Simulation summary

Cu3Rh3S8 [R-3m] was studied in r²SCAN, where its cell volume per atom equals 16.8 Å³/atom.

Within r²SCAN+U, Cs3CeAc2O6 [C2/m] is found to have a cell volume per atom of 22.1 Å³/atom.